surface-hydroxylated m-HfO$_{2}$(-111) (2.3 OH_t and 2.3 OH_br per nm²), surface Hf atom (bonded to 6 O, and to N of the adsorbate; 1.8 Å below the adsorbate-free surface's top heavy atom; one of 2 alike) beside reacted Hf(NMe2)4 (split into C6H18HfN3 (on Hf and O) and C2H7N (with H from the slab, with no bond to the surface)), adsorbed at a surface density of 0.76 × 10¹⁴ per cm² | r²SCAN on r²SCAN+rVV10 geometries (remark: other products may be lower) | Bader effective charge of hafnium in the ground state 2.64 e | Bader charge of Hf with the core hole (hole charge included) 2.76 e | initial-state ΔBE(Hf 4f7/2) range across like atoms (max − min) 0.05 eV